Compound & Symmetry & Case & Theory & Remark & Result \\
\hline
ordered Sc$_{0.125}$Al$_{0.875}$N & Cm, no. 8 & point defect $\mathrm{P_{i}}$, chemically ordered alloy & DD-RSH-CAM & a lower state may be missing; not converged with the cell's size; this method missed its lab check & E$_{CBM}$ - E(0/−1) 2.24 eV \\
F on O's site in amorphous InGaZnO4 (cooled at 3 K/ps) & - & at an O site originally bonded to Ga at 1.82 Å, Zn at 1.91 Å, In at 2.07 Å & DD-PBE0 & a learned potential made the glass; not checked against measurements; one site in one model; one of its charges may have a lower form; the ion has left its site, so it's more like an interstitial near a neutral vacancy; includes a lasting rearrangement of the glass & E$_{CBM}$ - E(+1/−1) -0.10 eV \\
H_i defect in amorphous Sn-Zn oxide, cation ratio Sn:Zn = 1:2 & - & 154-atom supercell, sample 2 & HSE06 (relaxed in HSE06) & a learned potential made the glass; not checked against measurements; the RPA puts such levels lower in energy; corrected for the glass's own relaxation & (+1/-1) transition level below the conduction band minimum (most stable site for each charge state, hydride only for charge -1) -0.67 eV; energy of the conduction band minimum relative to the (+1/-1) transition level, between each charge state's most favourable site -0.28 eV \\
ferroelectric LiNbO3 & R3c & Cr on Nb's site & DD-RSH-CAM & less sure for a partly filled d or f shell; a charge may not be stable; this method missed its lab check & E$_{CBM}$ - E(−2/−3) 0.47 eV \\
an O vacancy in amorphous In-Ga-Sn oxide (In:Ga:Sn = 4:1:1) & - & mean over sites & HSE06 & a learned potential made the glass; not checked against measurements; the RPA puts such levels lower in energy; leaves out sites that trap nothing, so probably too deep for the whole film; some of its traps are shallow in r2SCAN, and may ionise in a larger cell & E$_{CBM}$ - E(+2/0) -0.54 eV; energy of the conduction band minimum relative to the (+2/0) transition level, after any downhill hop at each charge -0.79 eV; E$_{C}$ − ε(+2/0), both charge states at one site -0.29 eV \\
V_O in a-In-Zn-O (In:Zn = 5:1) & - & site-averaged value & HSE06 & a learned potential made the glass; not checked against measurements; the RPA puts such levels lower in energy; some of its traps are shallow in r2SCAN, and may ionise in a larger cell; leaves out sites that trap nothing; at some sites another trap is over 1 eV lower & E$_{CBM}$ - E(+2/0) -0.65 eV \\
H interstitial in amorphous In-Sn-Zn-O (In:Sn:Zn = 4:1:1) & - & 150-atom supercell, sample 1 & HSE06 (relaxed in HSE06) & a learned potential made the glass; not checked against measurements; the RPA puts such levels lower in energy & (+1/-1) transition level below the conduction band minimum (most stable site for each charge state, hydride only for charge -1) -1.17 eV; energy of the conduction band minimum relative to the (+1/-1) transition level, between each charge state's most favourable site -0.80 eV \\
F dopant at the O site of amorphous In-Ga-O with cation ratio In:Ga = 1:2 & - & O site with Ga–O = 1.83 Å and In–O = 2.06, 2.15 Å before defect formation & r2SCAN & a learned potential made the glass; not checked against measurements; one site in one model; one of its charges may have a lower form; it settled at another place or with other bonds; includes a lasting rearrangement of the glass & E$_{CBM}$ - E(+1/−1) -0.53 eV \\